orthorhombic lanthanum scandate(100) slab in Pnma, #62 by r2SCAN -> semilocal electron affinity 1.69 eV, semilocal ionisation energy 6.19 eV
Ni₂HfSb(112̄0) slab in P6₃/mmc, #194, slab: large by the study of adsorption in BEEF-vdW (on RPBE's structures) -> spread of the adsorption energy of C over BEEF-vdW's ensemble 0.29 eV
ZrCo₇Pd₂₄(110) slab in Pm3̄m, #221 by r2SCAN -> surface energy 1.77 J/m²
Ag₂ZnSiSeS₃ in Cm, #8 by r2SCAN -> formation energy -0.54 eV per atom